DFT results

CaMn3Co4O12 (Im-3); PBE+U; maximum atom-resolved spin moment 3.950 μ_B
BaFe2PbO6 (P4/mmm, #123), -0.8% biaxial strain in the (001) plane; PBEsol; maximum atom-resolved spin moment 2.845 μ_B; mean in-plane stress σ∥ (positive = tensile) -2.177 GPa
Ba2FeNbO6 (P4/mmm), spins ferromagnetic; HSE03; maximum atom-resolved spin moment 4.228 μ_B
NaY2FeO6 (R-3, #148), +3% uniaxial strain along [0001]; HSE06; maximum atom-resolved spin moment 2.717 μ_B